formula  symmetry  theory  result
Sc₄NiRh₂Pt  R3̄m  r2SCAN  Sc–Rh nearest-neighbor distance 2.73 Å; Sc–Ni nearest-neighbor distance 2.74 Å; Sc–Pt nearest-neighbor distance 2.80 Å
Ba₅IrBr₅  C2/m  r2SCAN+rVV10  energy above the hull (EAH) 37 meV atom⁻¹; E_coh 4.15 eV atom⁻¹; ρ_calc 4.83 g cm⁻³; formation enthalpy with spin-orbit coupling -1.767 eV atom⁻¹